Calculated properties

crystal	space group	system	functional	E_form [eV per atom]
CaTi4O8	P-1	-	r2SCAN+U+rVV10	-3.2
CaCo(BO3)2	R-3	-	DFT-r2SCAN	-2.3
MgAlAsTe	Pca21	-	r2SCAN+rVV10	-0.8
Be3TeSe2	Cmc21	-	r2SCAN+rVV10	-0.8
Cs2Sr3Ti4O11F2	Fmm2	-	r2SCAN+rVV10	-3.4
ZnSiTeO6	P312	-	DFT-r2SCAN	-1.8
Na2Zn2TeO6	C2221	-	DFT-r2SCAN	-1.6
Ca3Al2As2Se2	R-3m	-	r2SCAN+rVV10	-1.5
ScRu2Ga	P4/mmm	-	DFT-r2SCAN	-0.5
Y3Ni	Cmcm	no spin	DFT-r2SCAN	-0.2
ScRuB2	Pnma	no spin	DFT-r2SCAN	-0.8
BaIr2O6	R3	-	DFT-r2SCAN	-1.4
Sc4P3	I-43d	-	DFT-r2SCAN	-1.5
La3Cu3Sn2Se2	I213	-	DFT-r2SCAN	-0.9
yttrium metaborate (YB3O6)	P63/mmc	-	DFT-r2SCAN	-2.9
Ga3MoTe5	P312	-	r2SCAN+rVV10	-0.4
Mg2AlGeAs3Te	P21	-	DFT-HSE06	-0.5
RbH2S3	P1	-	r2SCAN+rVV10	-0.5
LuZr2TaPbC3	R-3m	-	DFT-r2SCAN	-0.8
La3Nb4C7	Immm	no spin	DFT-r2SCAN	-0.4
In2Ta3S6	R32	-	r2SCAN+rVV10	-1.1
Ta2ZnN	P-3m1	-	DFT-r2SCAN	-0.6
Li2Mg3SnP4	I-42m	-	DFT-r2SCAN	-0.7
Na2SnGeP2	Pmn21	-	r2SCAN+rVV10	-0.4